Calculated properties

the reaction MoCp(CO)2(NO)(g) + 1/2 CH3CH(CH3)OH(g) → Mo(s) + 1/2 CpH(g) + 1/2 CH3C(CH3)O(g) + 5/8 CH2CHCCH(g) + 3/2 CO2(g) + 1/2 HCN(g) + 1/4 N2(g) by optB88-vdW//rev-vdW-DF2 (remark: this method missed its lab check, putting depositions too far uphill) => electronic reaction energy 0.90 eV, reaction free energy with each gas at 1 bar (200 °C) -0.95 eV, reaction free energy with each gas at 1 bar (300 °C) -1.31 eV, reaction free energy with each gas at 1 bar (400 °C) -1.66 eV